Task: estimate the r2SCAN result for Ca2VO3(AsO4) (space group Cm, monoclinic).
Answer: first-neighbor distance r(As–O) 1.67 angstrom, first-neighbor distance r(V–O) 1.69 angstrom and first-neighbor distance r(Ca–O) 2.33 angstrom

Q: What does r2SCAN+U give for melilite-type Ba2MnSi2O7?
A: The first-neighbor distance r(Si–O) is 1.60 angstrom, the first-neighbor distance r(Mn–O) is 2.05 angstrom and the first-neighbor distance r(Ba–O) is 2.69 angstrom.

Q: What does r2SCAN+rVV10 give for BaSr2Sb2 (space group P-3m1, trigonal)?
A: The first-neighbor distance r(Sr–Sb) is 3.28 angstrom and the first-neighbor distance r(Ba–Sb) is 3.69 angstrom.

Task: estimate the r2SCAN result for YbMoO4Cl (space group P-1).
Answer: first-neighbor distance r(Mo–O) 1.75 angstrom, first-neighbor distance r(Yb–O) 2.23 angstrom and first-neighbor distance r(Yb–Cl) 2.68 angstrom

Task: estimate the r2SCAN result for BaSm2O4 (space group Pnma, orthorhombic).
Answer: first-neighbor distance r(Sm–O) 2.30 angstrom and first-neighbor distance r(Ba–O) 2.75 angstrom

Task: estimate the r2SCAN result for Sr2Zn2Sb2O (space group P63/mmc).
Answer: first-neighbor distance r(Zn–O) 2.01 angstrom, first-neighbor distance r(Sr–O) 2.57 angstrom, first-neighbor distance r(Zn–Sb) 2.68 angstrom and first-neighbor distance r(Sr–Sb) 3.36 angstrom

Q: What does r2SCAN give for Na2BeGeO4 (space group P21/c, monoclinic)?
A: The first-neighbor distance r(Be–O) is 1.61 angstrom, the first-neighbor distance r(Ge–O) is 1.73 angstrom and the first-neighbor distance r(Na–O) is 2.27 angstrom.

Q: What does r2SCAN+rVV10 give for thorium oxytelluride (space group P4/nmm, tetragonal)?
A: The first-neighbor distance r(Th–O) is 2.43 angstrom and the first-neighbor distance r(Th–Te) is 3.28 angstrom.

Q: What does r2SCAN+U give for Sr4CoTiO8 (space group Cmmm, orthorhombic)?
A: The first-neighbor distance r(Co–O) is 1.87 angstrom, the first-neighbor distance r(Ti–O) is 1.94 angstrom and the first-neighbor distance r(Sr–O) is 2.48 angstrom.

Task: estimate the r2SCAN result for KTlO (space group C2/m).
Answer: first-neighbor distance r(Tl–O) 2.34 angstrom and first-neighbor distance r(K–O) 2.67 angstrom

Task: estimate the r2SCAN result for Ca2MgPN (space group P4/mmm, tetragonal).
Answer: first-neighbor distance r(Mg–N) 2.06 angstrom, first-neighbor distance r(Ca–N) 2.38 angstrom and first-neighbor distance r(Ca–P) 3.15 angstrom

Task: estimate the r2SCAN result for SrRuO3 (space group P21/m).
Answer: first-neighbor distance r(Ru–O) 1.82 angstrom and first-neighbor distance r(Sr–O) 2.45 angstrom